Simulation summary

Q: What does HSE06 hybrid DFT give for C9Mg9SeTe2 (#189)?
A: The calculated minimum direct band gap is 0.631 eV.

Q: What does HSE06+D3 give for C4H6N6O3 (C2/c) (+2.4% biaxial strain in the (001) plane, other dimensions held)?
A: The calculated minimum direct band gap is 3.591 eV.

Task: estimate the HSE06 hybrid DFT result for NaO4Se (#2) (at the lattice parameters of NaSO4).
Answer: calculated minimum direct band gap 5.680 eV and median optical transition energy 12.04 eV

Task: estimate the DD-RSH-CAM result for N2NbO4Sr2Ta (#103) (P = 2.5 GPa).
Answer: calculated minimum direct band gap 3.373 eV

Q: What does mBJ give for Mg3Pb2S4Se2Zn (#1) ((001) biaxial strain, ε_∥ = +1.5%, ε_⊥ = 0)?
A: The calculated minimum direct band gap is 2.737 eV.

Task: estimate the HSE06 hybrid DFT result for Cd3Se5TeZn3 (#156) ((0001) biaxial strain, ε_∥ = +1.6%, ε_⊥ = 0).
Answer: calculated minimum direct band gap 1.304 eV, E_strain 4.355 meV atom⁻¹ and average in-plane stress (tensile positive) 1.791 GPa

Task: estimate the r2SCAN meta-GGA result for Cd2PbSe2Te (#156) (at the lattice parameters of Cd2HgSe2Te).
Answer: calculated minimum direct band gap 1.328 eV

Task: estimate the DFT-LDA result for BiClSe (#11).
Answer: calculated minimum direct band gap 1.307 eV